Formula	Symmetry	System	Method	Remark	Result
alpha-cristobalite SiO2 (101) surface, single silanol coverage 4.9 /nm²	-	reaction O-SiMe(OMe)2* + O3 → O-Si(OMe)2(OOOMe)* (oxidant's insertion; following O-H* + SiMe(OMe)3 → O-SiMe(OMe)2* + MeOH; the grafted Si is bonded to one O of the surface), 1.63 nm² cell	r²SCAN+rVV10	not checked against measurements; a spin crossing wasn't calculated; one determinant describes ozone poorly; other bonds change too	activation barrier (from the adsorbed state) 0.90 eV; transition-state energy (relative to the separated reactants) 0.59 eV; reverse barrier 3.44 eV; overall barrier (largest rise from any state to a later one) 0.90 eV
CoFe	Pm-3m	in tension along [100], other stresses relaxed	RPBE	not checked against measurements; the functionals may not fail in the same way	engineering tensile strain at the peak stress 13.2 %
HBr/Si(100) at a coverage of 6.8 HBr per nm² (starting from the clean p(2×2) buckled-dimer surface)	-	recoil ejection of H from the surface, kick along the outward normal to the H atom, which has 1 H-Si bond to the surface and lies 1.61 Å below the highest atom, 1.18 nm² cell at 0 K, one trajectory after a recoil of 4.032 eV	r²SCAN molecular dynamics	-	force pulling the H back (at 1.96 fs) 0.98 eV/Å; force pulling the H back (at 4.07 fs) 2.34 eV/Å; force pulling the H back (at 6.18 fs) 2.96 eV/Å; force pulling the H back (at 9.93 fs) 1.19 eV/Å; force pulling the H back (at 16.17 fs) 0.20 eV/Å; force pulling the H back (at 24.35 fs) -0.01 eV/Å
Mn substituting for Al at the Σ7 (321)[-111] symmetric tilt grain boundary in CsCl-type NiAl	-	one solute atom per 0.92 nm²	DFT (r2SCAN)	not checked against measurements	Rice-Wang change in the work of separation per solute atom (negative if embrittling) (solute left where the cleavage finds it) 0.26 eV; change in the work of separation per area (solute left where the cleavage finds it) 0.05 J/m²; free-surface segregation energy from a substitutional site in bulk NiAl (negative if bound) (solute left where the cleavage finds it) 0.04 eV
elementary step Ni(CH2CHCH2)2* → Ni(CH2CHCH2)(CH2CHCH)* + H* over Ni/Si-terminated NiSi(111) with 7.8 Ni adatoms per nm²	-	1.16 nm² cell	optB88-vdW//rev-vdW-DF2	the same calculation in rev-vdW-DF2 missed its lab check on clean surfaces' barriers; the barrier may be far too high, as the path may not begin at the reactant's lowest pose; a lower path, on which other bonds change too, may exist	energy of the transition state relative to the gas-phase reactant -2.65 eV
β-Si3N4(0001) with 6.0 OH and 6.0 NH per nm², after adsorbing 5.3 HCl per nm²	-	removal of one surface atom as NH3(g), 1.50 nm² cell	HSE06//r²SCAN+rVV10	not checked against measurements; a rebuilt layer, which a real surface needn't reach; an upper bound; the starting surface has a lower form	removal energy (at the easiest site found, with any ligands taken from the surface) 1.94 eV
otherwise Cl-covered Ge(001)-2×1	-	reaction Ge2H6(g) → Ge2H5* + H* (dissociative adsorption) at the two atoms of one dimer (bare Ge and bare Ge), 2.56 nm² cell	HSE06-D3(BJ)//r²SCAN+rVV10 with a ωB97M-V cluster correction	not checked against measurements	adsorption energy before reaction (negative if bound) -0.91 eV; reaction energy (from the separated reactants to the product) -2.05 eV
reaction Ir(CH2CHCHCH2)(Cp)* → Ir(cyclo[CCHCHCHCH])(CH2CHCHCH2)* + H* on Ir(111) precovered with 5.6 NH per nm²	-	1.61 nm² cell	harmonic transition-state theory on rev-vdW-DF2	this method missed its lab check on clean surfaces' barriers; the layer rearranges into a lower form than its reference; the layer has a lower arrangement that the search missed; counts from the reactant's rearranged layer; the top may be too high, as its layer is in a higher form than the reactant's; the search may have missed a lower arrangement of the layer; may be too fast, as any rise to the separated fragments isn't counted	log10 of the forward rate constant in s⁻¹ (200 °C) 6.8; log10 of the forward rate constant in s⁻¹ (300 °C) 7.8; log10 of the forward rate constant in s⁻¹ (400 °C) 8.5
CH3NC(CH3)NCH2* → CH3NC(CH3)NCH* + H* on Cu(111)	-	-	optB88-vdW//rev-vdW-DF2	the same calculation in rev-vdW-DF2 missed its lab check	activation barrier from the adsorbed reactant 1.23 eV; energy of the transition state relative to the gas-phase reactant -0.33 eV
OsSi	Pm-3m	freestanding 3.09 nm (100) film, 21 atomic layers, both faces Si-terminated	RPBE on rescaled r²SCAN geometries	functionals differ widely on its moments	density of states at the Fermi level 0.307 states/(eV atom)
GaAl7N8	Cm	Se on N's site, an ordered alloy, on the 4b site with 3 Al + 1 Ga neighbours at a mean 1.90 Å	DFT (r2SCAN)	-	Bader charge of the Se atom (defect charge +1) -1.48 e
vapor-phase reaction of B(CH3)3 with SiH3N(CH3)2 to form B(CH3)2(N(CH3)2) and SiH3CH3	-	-	transition-state theory with Eckart tunneling on CCSD(T)//ωB97X-D3(BJ)	not checked against measurements	log10 of the rate constant in cm³ molecule⁻¹ s⁻¹ (100 °C, high-pressure limit) -29.4; log10 of the rate constant in cm³ molecule⁻¹ s⁻¹ (200 °C, high-pressure limit) -26.7; log10 of the rate constant in cm³ molecule⁻¹ s⁻¹ (300 °C, high-pressure limit) -24.9; log10 of the rate constant in cm³ molecule⁻¹ s⁻¹ (400 °C, high-pressure limit) -23.6